First-principles data

Q: What does DD-r2SCANH give for an As dopant on a S site (AsS) in magnesium monosulfide [#136] (site fraction 1/16) (remark: doubtful)?
A: The calculated largest E_g near the Fermi energy is 2.657 eV.

Task: estimate the r2SCAN+rVV10 result for a (010)-oriented surface of cobalt phosphosulphide [#14] (5.3 Å thick layer).
Answer: calculated minimum direct energy gap 0.453 eV

Task: estimate the PET-OMat-S (machine-learned potential) result for Ni6Au2Sn9Pb3 [Pm].
Answer: K_0 74 GPa

Q: What does AM05 give for a neutral Ba vacancy defect (VBa) in BaPt₂Au₃ [#191] (36-atom supercell, elemental reference states) (remark: doubtful: it includes the strain energy of another functional's geometry)?
A: The ΔE_f is 5.89 eV.

Q: What does PBEsol give for neutral antisite Mn on the W sublattice (MnW) (site 1 of 2) in Mn₃WO₆ [#148] (40-atom supercell, elemental reference states) (remark: not the ground state)?
A: The ΔE_f is 0.77 eV.

Task: estimate the PBEsol result for La₅Pd₂Au [#140].
Answer: density of states N(E) averaged over approximately E_F ± 0.4 eV 1.120 states/eV per atom

Q: What does PBEsol+SOC give for a (100)-oriented surface of PuCu₂Si₂ [#139] (3.9 Å thick layer) (remark: not the ground state)?
A: The vacuum work function is 4.11 eV.

Q: What does PBEsol give for Ta₂NbCo₉ [#166]?
A: The average volume per atom is 11.5 A^3/atom.

Task: estimate the r2SCAN+rVV10 result for the (100) surface of HfFe4Ge2 [P42/mnm] (10.4 Å film) (remark: doubtful: it includes the strain energy of another functional's geometry).
Answer: specific surface energy 2.10 J/m2

Q: What does PBEsol give for CrCoNiPt [#47] (remark: doubtful)?
A: The average volume per atom is 11.9 A^3/atom.

Task: estimate the PBEsol result for K2AgAuS2 [C2/m].
Answer: K_0 18 GPa

Task: estimate the TPSS result for neutral interstitial P (Pᵢ) in Ga₃P₂As [#12] (36-atom supercell, elemental reference states) (remark: doubtful: it includes the strain energy of another functional's geometry).
Answer: ΔE_f 2.75 eV

Task: estimate the r2SCAN result for the (010) surface of Sc3Cu [Immm] (4.8 Å film).
Answer: specific surface energy 1.21 J/m2

Q: What does PBEsol give for Pb₂Cd₂Sn₄Te₇S [#8]?
A: The average volume per atom is 30.1 A^3/atom.

Q: What does PBEsol give for a neutral He interstitial defect (Heᵢ) in La₃YSb₄ [#65] (32-site supercell)?
A: The density of states N(E) averaged over approximately E_F ± 0.4 eV is 0.188 states/eV per atom.

Q: What does HSE06 give for a Cd dopant on a Zn site (CdZn) (site 4 of 6) in Zn₃S₂Se [#6] (site fraction 1/12)?
A: The calculated largest E_g near the Fermi energy is 2.761 eV and the calculated energy separation between the highest filled and lowest empty states is 2.761 eV.